monoclinic HfO2 (P21/c), interstitial Co, net spin 1 μB at charge +2 and 2 μB at charge +1 by DFT-r2SCAN (remark: this method missed its lab check) => charge-state transition level (2+/+) referenced to the VBM 2.35 eV, charge-state transition level (2+/+) under the CBM 2.24 eV